Calculated properties

Q: What does DFT-PBEsol give for ordered In0.75Al0.25P0.5Sb0.5 (R3m, #160) (+0.5% uniaxial strain along [11-20])?
A: The lattice constant a is 4.300 Å, the lattice constant c is 42.58 Å, the density is 4.928 g/cm³, the mean distance to the nearest neighbour is 2.609 Å, the shortest distance from Sb to its first shell of neighbours is 2.668 Å and the longest distance from Sb to its first shell of neighbours is 2.785 Å.